According to r2SCAN meta-GGA, MgZn8 (I4/mmm) has a min. optical phonon freq. at Γ (imag. as negative) of 67.63 cm-1.

According to HSE06 hybrid DFT, Ru₃IrNi₂ (P3m1) has a min. optical phonon freq. at Γ (imag. as negative) of 77.80 cm-1.

At the r2SCAN meta-GGA level, Li₆PO₅Cl (F4̄3m) shows a min. optical phonon freq. at Γ (imag. as negative) of -99.11 cm-1, an average ε∞ of 2.593, an isotropically averaged refractive index n(λ → ∞) of 1.610 and an optical anisotropy Δn (ne − no) of 0.000.

According to DFT (PBEsol), HfNb3CN3 (Amm2) has a min. optical phonon freq. at Γ (imag. as negative) of 100.5 cm-1.

According to PET-OMAD-S (machine-learned potential), KInSe2 (P-3m1) has a min. optical phonon freq. at Γ (imag. as negative) of 85.85 cm-1.

According to r2SCAN meta-GGA, CuGaCl₄ (I4̄) has a min. optical phonon freq. at Γ (imag. as negative) of 57.57 cm-1, an average ε∞ of 3.134, an isotropically averaged refractive index n(λ → ∞) of 1.770 and an optical anisotropy Δn (ne − no) of 0.067.

At the r2SCAN meta-GGA level, B₄P₃Sb (P3m1) (uniaxial strain ∥ [11̄00]: +1%, transverse dimensions constant) shows a min. optical phonon freq. at Γ (imag. as negative) of 110.3 cm-1.

According to DFT (PBEsol), chalcopyrite BeSnAs₂ has a min. optical phonon freq. at Γ (imag. as negative) of 75.47 cm-1, an orientation-averaged phonon thermal conductivity at 300 K of 22.73 W/m·K, a κL (⊥ c, 300 K) of 23.20 W/m·K, a lattice contribution to the c-axis thermal conductivity at 300 K of 21.77 W/m·K and a κl,avg (300 K, no isotope scattering) of 23.88 W/m·K.

According to SevenNet-0 (machine-learned potential), Cu5Ge (R32) (+2.4% biaxial strain in the (0001) plane) has a min. optical phonon freq. at Γ (imag. as negative) of 78.30 cm-1.

According to HSE06 hybrid DFT, SnCSi (P3m1) has a min. optical phonon freq. at Γ (imag. as negative) of 55.75 cm-1.

At the MACE-MPA-0 (machine-learned potential) level, NaCdBi (F4̄3m) shows a min. optical phonon freq. at Γ (imag. as negative) of 82.22 cm-1.

At the r2SCAN meta-GGA level, CaHfGeO₅ (C2/c) ((001)-plane biaxial strain: +3%, cell clamped out of plane) shows a min. optical phonon freq. at Γ (imag. as negative) of 38.22 cm-1, an average ε∞ of 3.491 and an isotropically averaged refractive index n(λ → ∞) of 1.869.